Formula	Space group	Case	Functional	Result
Au2In3 intermetallic	-	thin (0001)-oriented layer, thickness: approx. 13 Å	PBEsol	work function 3.8 eV
SrPbTeO6	P312	neutral Te interstitial, 27-atom cell	HSE06	largest displacement magnitude among host-lattice atoms 1.750 Å
Cr1 S8 Sb3	R-3m	-	revTPSS	calculated bandgap energy 0.0 eV
zinc vanadium oxide ZnV2O6	Amm2	(110) face, film thickness 5.6 Å	PBEsol+U	CBM depth below vacuum 5.3 eV
C2 In1 Nb4 Se1	P-6m2	N-for-C substitution (N_C), 25% N substitution	optB86b-vdW	average DOS within approximately ±0.4 eV of the Fermi level 0.493 states/eV per atom
Mg6AuGa intermetallic	-	thin (100)-oriented layer, ~7 Å slab cut parallel to {110} of the tetragonal parent structure, with Al occupying the outermost Mg sites	PBEsol	work function 4.3 eV
Pt5Au intermetallic	P4/mmm	(110) face, film thickness 7.9 Å	PET-OMAD-S (machine-learned potential)	surface energy per unit area 1.9 J m⁻²
zirconium antimonide Zr3Sb4	I4/mmm	-	PBEsol	average DOS within approximately ±0.4 eV of the Fermi level 0.524 states/eV per atom